Computed values

Co₃Ni₂Cu₅ [P3m1] by DFT-PBEsol → a-axis length 2.479 Å, c-axis length 20.39 Å